DFT results

| formula | symmetry | system | method | computed bandgap [eV] |
|---|---|---|---|---|
| Sr4Ca3Au2 | C2/m | - | r²SCAN | 0.00 |
| Mg4La2AuAg | Amm2 | (110) surface, 4.0-Å-thick slab | GGA-PBEsol | 0.00 |
| MnAu2Sn6 | Immm | (001) surface, 21.4-Å-thick slab | HSE | 0.00 |
| Mg4Zn4TeSe7 | Pm | - | HSE | 2.83 |
| Nb2CSb | R-3m | (11-20) surface, 11.4-Å-thick slab | r²SCAN | 0.00 |
| AgSnInSe3 | Cmcm | (110) surface, 11.3-Å-thick slab | GGA-PBEsol | 0.47 |
| Y4RuCu3 | P4/mmm | (110) surface, 7.2-Å-thick slab | HSE | 0.00 |
| LaIr2In2 | I4/mmm | (100) surface, 6.4-Å-thick slab | HSE | 0.00 |
| V2Ru | P-3m1 | - | r2SCAN+D3(BJ) | 0.00 |
| TaPtAl | F-43m | (110) surface, 10.6-Å-thick slab | HSE | 0.00 |
| BaRh2GeP | I4mm | (100) surface, 4.0-Å-thick slab | PBEsol+DMFT | 0.00 |
| Zr2NbAg | - | (110)-cut slab, approximately 7 Å thick, with Cd on the outermost Ag sites | LDA | 0.00 |
| PdAuSnSb | P3m1 | - | r2SCAN+SOC | 0.00 |
| Ag2HgSiS3Te | Cm | (010) surface, 4.0-Å-thick slab | HSEsol | 2.36 |
| Ba5As2 | C2/c | (001) surface, 8.6-Å-thick slab | HSE | 0.00 |
| TlInF3 | C2/m | - | HSEsol | 2.98 |